DFT results

intermediate 2 of the aqueous In(OH)2(H2O)-PH2 + HF reaction (In-P bond breaking, cluster model of InP) (1 further explicit water, etchant at 1 mol/L, a path on which the metal first binds the new group; at this point: with the bond whole and a new group other than water on the metal) was studied in ωB97M-V/SMD//B3LYP-D4, where its In-P Wiberg bond order (bond to the leaving group) equals 0.41, its intrinsic atomic orbital charge on the central In equals 1.50 e, its intrinsic atomic orbital charge on the leaving P equals 0.18 e and its In-F Wiberg bond order (new bond) equals 0.40. the first intermediate of oxidative wet etching of InP by H2O2, modelled as aqueous oxidation of the In-P bond of the cluster In(OH)2(H2O)-PH2 (1 further explicit water, etchant at 1 mol/L, multistep oxidation; at this point: with the bond whole and no new group other than water on the metal after the oxidant has split) was studied in ωB97M-V/SMD//B3LYP-D4, where its In-P Wiberg bond order (bond to the leaving group) equals 0.72, its intrinsic atomic orbital charge on the central In equals 1.41 e and its intrinsic atomic orbital charge on the leaving P equals 0.89 e.